With DFT (PBE), we obtain for GaAl₃B₂P₆ (Pm, #6) a ρ of 2.822 g cm⁻³, a mean nearest-neighbor separation of 2.161 Å, a cell parameter a of 6.436 Å, a lattice parameter b of 3.635 Å, a lattice parameter c of 9.011 Å and a conventional unit cell angle β of 91.52 degrees. With PBEsol+D3(BJ), we obtain for a (110)-cut slab of HgTe (≈7 Å thick, Te → Se substitution at the outermost Te sites) a valence band maximum below the vacuum level of 5.42 eV. Calculations on an atomically thin sheet of Sb₂SSeTe (R3m, #160) (3 ML) with HSE03 (remark: doubtful) yield an E_vac − E_CBM of 4.51 eV. With DFT (PBE), we obtain for AlCuCo (P3m1, #156) a cell parameter a of 2.664 Å, a lattice parameter c of 6.093 Å, a ρ of 6.628 g cm⁻³, a mean nearest-neighbor separation of 2.498 Å and a shortest interatomic contact of 2.463 Å. Calculations on a neutral potassium vacancy (V_K) in antifluorite K₂O (48-site supercell, μ_K at the K-rich limit) with r2SCAN meta-GGA yield an E_f of 1.93 eV. Calculations on a neutral Ga vacancy in a sheet of GaSe (36-atom cell, Se-rich) with revPBE+D3(BJ) (remark: doubtful: it includes the strain energy of another functional's geometry) yield an E_f of 1.18 eV. Calculations on Zn substituting for Al (4-fold site) in Al4GeO8 (C2/m) (12.5% Zn) with DFT (PBE) yield a calculated largest Eg near the Fermi energy of 3.355 eV and a calculated energy of the lowest unoccupied state relative to the highest occupied state of 0.066 eV. Calculations on AlGaAsP (Pmc2₁, #26) with r2SCAN+D3(BJ) (remark: doubtful: it includes the strain energy of another functional's geometry) yield a formation energy referenced to the Pmc21 phases of GaAlAs₂ and GaAlP₂ of 3.035 meV atom⁻¹. With revPBE, we obtain for PbCdPd₄La₂ (P-3m1, #164) a near-Fermi-level density of states (DOS, window half-width ≈ 0.2 eV) of 0.582 states/eV per atom. With DFT (PBE), we obtain for the (111) surface plane of cubic SnMg₂ (film thickness 3.9 Å) a valence band maximum below the vacuum level of 3.70 eV. Calculations on the (100) surface plane of lautite (CuAsS) (Pnma, #62) (film thickness 11.2 Å) with DFT-LDA yield a surface formation energy of 0.62 J/m2. Calculations on a bromine-for-sulfur substitution (Br_S) (3-fold site) in AlMo₄S₈ (I-4m2, #119) (1 in every 16 substituted) with r2SCAN meta-GGA yield a cell parameter a of 6.931 Å, a lattice parameter c of 9.802 Å, an average nearest-neighbor distance at the 3-coordinate dopant site of 2.487 Å and a ΔV_atom/V_atom of 0.733 %. With rVV10, we obtain for the (100) surface of RbAuI3 (C2/m) (11.7 Å film) (remark: doubtful: it includes the strain energy of another functional's geometry) a surface formation energy of 0.23 J/m2. Calculations on the (100) surface of Al2PAs (P-4m2) (6.0 Å film) with PBE+D3 (remark: doubtful: it includes the strain energy of another functional's geometry) yield a surface formation energy of 1.02 J/m2. Calculations on GeHfSiO₆ (P1, #1) with PW91 (remark: doubtful) yield a hole conductivity effective mass (directional harmonic mean) of 4.481 mₑ. With r2SCAN meta-GGA, we obtain for VAgOSe (Pmm2, #25) an E_form of -1.00 eV atom⁻¹. Calculations on the (100) surface of CsPbBr3 (I4/mcm) (4.0 Å film) with DFT (PBE) (remark: doubtful: it includes the strain energy of another functional's geometry) yield a surface formation energy of 0.21 J/m2. Calculations on HgZnSSe (P3m1, #156) with HSE06 hybrid DFT yield a calculated E_gap of 1.15 eV. Calculations on a neutral nitrogen vacancy (V_N) (site 2 of 5) in Al₃Sc₅N₈ (P-6m2, #187) (calculated in a cell of 48 atoms) with r2SCAN meta-GGA yield an average outward displacement of the defect's nearest neighbors of 0.034 Å and a maximum host-atom displacement of 0.147 Å. Calculations on 1T-TiTe₂ (P-3m1, #164) with PBE+D3(BJ) yield a near-Fermi-level density of states (DOS, window half-width ≈ 0.2 eV) of 0.474 states/eV per atom and an average Fermi velocity of 4.568 10⁵ m/s. With DFT (PBE), we obtain for WTaSi₄ (F222, #22) a cell volume per atom of 14.3 Å3/atom. Calculations on As₂Sb₂S₃Te₃ (P-1, #2) with r2SCAN+D3(BJ) yield a cell volume per atom of 26.6 Å3/atom. Calculations on the (10-11) surface plane of GeSb₂Se₂Te₂ (R-3m, #166) (film thickness 11.0 Å) with DFT (PBEsol) yield a valence band maximum below the vacuum level of 4.52 eV. Calculations on the (11-20) surface plane of CrP (P6₃/mmc, #194) (film thickness 9.1 Å) with DFT (PBE) (remark: doubtful) yield a calculated E_gap of 0.00 eV.